Hf2Se3 [P21/m] by r²SCAN -> average QTAIM atomic volume of Hf 14.2 Å3, average QTAIM atomic volume of Se 29.3 Å3
Te5Br2 [C2/c] by r²SCAN+rVV10 -> mean Bader effective charge QB of Te 0.20 e, mean Bader effective charge QB of Br -0.49 e
Al5As3S3 [Pmm2] by r²SCAN -> average QTAIM atomic volume of Al 6.4 Å3, average QTAIM atomic volume of As 37.5 Å3, average QTAIM atomic volume of S 35.6 Å3
BaSnB12 [Fm-3m] by r²SCAN -> n(B 2p) per atom summed over filled states 2.5, band center ε_2p − E_VBM of occupied B states -4.32 eV